First-principles data

With r²SCAN+rVV10, we obtain for monoclinic Sr₁₂P₅N₂ in C2/m, #12 an elastic constant (C11) of 66.6 GPa, an elastic constant (C12) of 22.7 GPa, an elastic constant (C13) of 27.8 GPa, an elastic constant (C22) of 72.3 GPa, an elastic constant (C23) of 20.7 GPa and an elastic constant (C33) of 71.1 GPa.